{"compound": "Mo35KSb14P28", "space_group": "P-6, hexagonal", "method": "r²SCAN+rVV10", "formation energy per atom [eV atom⁻¹]": -0.49}
{"compound": "Ta9S (tantalum sulfide)", "space_group": "P4/nmm, tetragonal", "method": "r²SCAN+D4", "formation energy per atom [eV atom⁻¹]": -0.21}
{"compound": "NaSn2I5", "space_group": "Pbam", "method": "HSE06+D3", "formation energy per atom [eV atom⁻¹]": -0.72}
{"compound": "SrTa4O11", "space_group": "P6322", "system": "no spin", "method": "r²SCAN", "formation energy per atom [eV atom⁻¹]": -3.22}